crystal  symmetry  method  calculated Eg [eV]  experimental value
GaSiTe  R3̄m  an optimally tuned hybrid with spin-orbit coupling  1.02  -
Bi₁₅AuGe₁₆Te₄₈  C2  r2SCAN+rVV10  0.10  -
BaCd₁₅Be₈O₂₄  P1  r2SCANh  2.12  -
CdGa4P4S  R3m  HSE  2.35  -
Cu₂ZnSnTe₂Se₂  C2  HSE  0.56  -
Bi3Nb12SbO36  Cm  r2SCANh  3.22  -
Aurivillius-phase Bi₂W₂O₉  Pbcn  HSE  3.47  Bi2W2O9 (aurivillius-like): band gap = 3.0 eV
Sr12Co6Si11O39(CO3)  P1  r2SCAN+U  3.58  -
Sr₈Bi₁₁PO₃₈  P2  DD-r2SCANH with spin-orbit coupling  2.38  -
In₂Te₂Se  Cc  HSE  1.68  -
rhombohedral In₂O₃  -  r2SCANh  2.68  optical gap = 3.7 eV (corundum (α))
SrYAgS3  C2/m  HSE06 with spin-orbit coupling  1.78  -